crystal  symmetry  case  theory  result
BaSr2GaO4F  I4/mcm  -  r2SCAN meta-GGA  formation energy -3.05 eV per atom
Li2BaSi(011) slab  Pmmn  terminated by LiBa over Si  r2SCAN meta-GGA  surface energy 0.50 J/m²
aragonite-type SrCO3(101) slab  -  terminated by 2 O over SrC, from the bulk band edges  r2SCAN meta-GGA  ionization energy 5.82 eV
MgGeF6(10-11) slab  R-3  terminated by a half-occupied layer of Mg over F, from the bulk band edges  HSE06 hybrid DFT  ionization energy 12.40 eV